α-Fe₂O₃ (space group R3̄c, rhombohedral), interstitial He
functional: r2SCAN
change in total magnetization of the cell upon insertion of one He atom: 0.00 μB

monoclinic Mn₂Sc₂C₃ (space group C2/m, monoclinic), interstitial He
functional: r2SCAN
change in total magnetization of the cell upon insertion of one He atom: 0.00 μB